Calculations on monoclinic MnB₁₂H₁₂ in C2/m with r2SCAN+rVV10 shifted to the HSE06 gap yield a n at 589 nm along the indicatrix axis 46° from the crystallographic c axis of 1.87, a refractive index n at 35° from [100] (λ = 589 nm) of 1.88 and a refractive index at 589 nm for light polarized along b of 1.99.